DFT results

When Zr3Nb3SiAs2 [P-62m] is calculated with MS-PBEl, the calculated bandgap energy is 0.00 eV.

When Pb<sub>3</sub>O<sub>4</sub> [Pbam, #55] (-1.5% biaxial strain parallel to (100)) is calculated with HSE06, the calculated bandgap energy is 1.95 eV. In experiments on unstrained Pb3O4 (P42/mbc), the band gap is 2.1 eV (diffuse reflectance spectroscopy).

When anti-ThCr2Si2-type BiLa<sub>2</sub>O<sub>2</sub> (+3.38% shear, axes [001] and [100]) is calculated with HSE12s, the calculated bandgap energy is 0.00 eV.

We ran optB88-vdW on RuNb<sub>2</sub>Ta [F-43m, #216] and found that its calculated bandgap energy is 0.00 eV.

We ran GGA-PBEsol on Rh<sub>3</sub>IrCr<sub>4</sub> [I4/mmm, #139] and found that its calculated bandgap energy is 0.00 eV.

When SnK<sub>2</sub>Cl<sub>2</sub>I<sub>4</sub> [C2/m, #12] is calculated with r²SCAN, the calculated bandgap energy is 1.01 eV.

We ran r2SCAN+D4 on Ba4Tl3InAs4 [Cm] and found that its calculated bandgap energy is 1.06 eV.

We ran HSE06 on AuCo<sub>4</sub>Lu [F-43m, #216] and found that its calculated bandgap energy is 0.00 eV.